Computed values

[r2SCAN+rVV10] otherwise H-covered Si(001)-2×1, with its top layer of Ge, band of the wag of H bonded to B and Ge (mixed with the rock of BH2 bonded to two Ge; twist of BH2 bonded to two Ge; one mode per cell) at the reacting site after the step B2H6(g) → BH3* + BH3(g) (at the two atoms of one dimer (bare Ge and bare Ge)), 2.4 nm² cell (remark: not checked against measurements; this method's intensities are noisy on Si and Ge, and weak ones by twofold or more; the product may have lower forms): absolute IR intensity A per cell (E-field perpendicular to the surface) = 0.0 km/mol
[GGA-PBEsol] amorphous SiO2 with 4.1 OH per nm², band of the Si-H stretch of SiH bonded to two Cl and O (one mode per cell) at the reacting site before the step O-SiHCl2* + H2O → O-SiHCl(OH)* + HCl (earlier: SiHCl3 binds at O-H and loses Cl as HCl), 1.5 nm² cell (remark: not checked against measurements; one small patch, and a learned potential made the glass; rough, from few k-points): IR intensity per cell summed over both in-plane directions = 35 km/mol